When Al5P4Sb (R3m) is calculated with rMS-RPBEl (remark: doubtful: it includes the strain energy of another functional's geometry), the formation enthalpy is -0.51 eV per atom.

We ran vdW-DF-C09 on AuNb₃Ta₂ (Cmmm) and found that its mean atomic volume is 17.5 Å³/atom.

When aluminium tetraoxycarbide (Al₄CO₄) (Cmc2₁) (+1% strain along the [100] axis, no transverse cell relaxation) is calculated with MACE-MPA-0 (machine-learned potential), the strain energy is 1.067 meV per atom and the axial stress under uniaxial loading (tensile positive) is 2.695 GPa.

We ran DFT (LDA) on InZr4TiN4 (Cm) and found that its density of states within about 0.2 eV of the Fermi energy is 0.449 states/eV per atom.

We ran DFT-HSE06 on Fe₂Y₄Cd₃ (P2/m) ((010)-layered antiferromagnetic order) and found that its density of states within about 0.4 eV of the Fermi energy is 0.589 states/eV per atom and its maximum local spin moment is 2.429 μ_B.

We ran DFT-HSE06 on IrCrHf₂ (P4/mmm) and found that its mean atomic volume is 17.2 Å³/atom.

When TiSe2 (Pnma) is calculated with r2SCAN+rVV10, the density of states within about 0.4 eV of the Fermi energy is 0.245 states/eV per atom and the relative energy vs. the R3̄m polymorph is 60.76 meV per atom.

When Mg2Pt2Si3 (C2/m) is calculated with PET-OMat-S (machine-learned potential), the incompressibility is 118 GPa.

When Na₄HClBr₂ (P2/m) is calculated with PET-OMAD-S (machine-learned potential), the G_H is 12.60 GPa, the Hill-averaged Young's modulus is 31.83 GPa, the ν_VRH is 0.263, the longitudinal wave velocity of the polycrystalline aggregate is 3.848 km s⁻¹, the transverse elastic wave velocity in the polycrystal is 2.181 km s⁻¹ and the elastic-constant Debye temperature T_D is 255.4 K.

We ran PET-MAD-S 1.6 (machine-learned potential) on Sn₂Cd₂Sr₃ (Immm) and found that its minimum optical phonon frequency ω_min at the Γ point (imaginary modes negative) is 40.72 cm⁻¹.

We ran DFT-r2SCAN on Ag4CuCl5 (R3m) (+2.4% biaxial strain in the (0001) plane) and found that its hole effective mass m_h* harmonically averaged over directions is 1.547 m0, its strain energy is 1.272 meV per atom and its mean in-plane normal stress in the tension-positive convention is 0.441 GPa.

When Hg₃Cd₂S₂Se₃ (Cm) (-1.2% biaxial strain parallel to (100)) is calculated with DFT-HSE06, the computed smallest valence-to-conduction band gap at the same k-point is 0.625 eV.

When In₅AlP₅Bi (P3m1) is calculated with DFT-PBEsol, the mean atomic volume is 26.3 Å³/atom.

When Co₄MoHf₅ (P4/mmm) (shear strain of +1.5% between the [100] and [001] directions) is calculated with DFT-r2SCAN, the average nearest-neighbor distance ⟨d_NN⟩ is 2.744 Å, the minimum first-shell coordination distance d_min of Hf is 2.717 Å and the d_max from Hf to its first coordination shell is 3.367 Å.

When Pt₂NbS₄Se₂ (C2/m) is calculated with DFT (LDA), the density of states within about 0.2 eV of the Fermi energy is 0.507 states/eV per atom.

We ran DFT-PBEsol on V₂Sc (P6/mmm) and found that its elastic-constant Debye temperature T_D is 387.7 K.

We ran RPA@r2SCAN on alpha-elemental nitrogen (Pa3̄) and found that its relative energy vs. the P63/mmc polymorph is -5.20 meV per atom.

When Bi₃Cu₄K (P4/mmm) is calculated with PET-OMat-S (machine-learned potential), the elastic stiffness constant C44 is 18.92 GPa and the ν_VRH is 0.360.

When C₂Cl₃N (P2₁/c) (at 1.5 GPa) is calculated with GW (G0W0@r2SCAN), the computed band-gap energy is 7.50 eV.

When Sn₂PbSrO₆ (I4̄2m) ((100) biaxial strain, ε_∥ = +3%, ε_⊥ = 0) is calculated with DFT-PBEsol, the electron effective mass m* is 0.46 m0.

When SbGa₃N₂P₂ (P3m1) is calculated with DFT-r2SCAN, the computed band-gap energy is 0.00 eV.

We ran DFT-HSE06 on ScCaSeS (R3m) (remark: doubtful: it includes the strain energy of another functional's geometry) and found that its formation enthalpy is -2.02 eV per atom.

We ran rMGGAC on SrPbPBr (Pmm2) and found that its median energy of optical transitions is 4.800 eV.

We ran r2SCAN+D3(BJ) on Cu2SnGeO6 (Pmm2) (-0.5% biaxial strain in the (001) plane) and found that its a-axis lattice constant is 3.061 Å, its cell length b is 7.739 Å, its c is 4.979 Å, its density ρ is 5.833 g cm⁻³, its average nearest-neighbor distance ⟨d_NN⟩ is 1.880 Å and its minimum first-shell coordination distance d_min of Sn is 1.954 Å.